First-principles data

Compound  Case  Method  Remark  s-like net spin within the atom's PAW radius [electrons]
non-crystalline InGaZnO$_4$  H atom (neighbours Zn at 1.82 Å (which has 3 O), In at 1.88 Å (3 O); nearest O at 2.48 and 2.75 Å) at an O vacancy with one H 2.7 Å away (charge 0; as H on metal; the missing O was bonded to 1 In, 1 Ga and 1 Zn; the metals nearest to the vacant site are In at 2.0 Å, Zn at 2.1 Å, Zn at 2.3 Å, Zn at 3.1 Å and In at 3.2 Å)  HSE06 on r2SCAN geometries  a learned potential made the glass; the structure isn't a minimum in HSE06; it may ionize in a larger cell; this form is never the stable one in HSE06  0.041